Simulation summary

crystal  space group  case  method  D(E) averaged from about 0.2 eV below to about 0.2 eV above EF [states/eV per atom]
HfPt2Se3Te3  Cm  on the lattice of VPt2Se3Te3  rev-vdW-DF2  0.285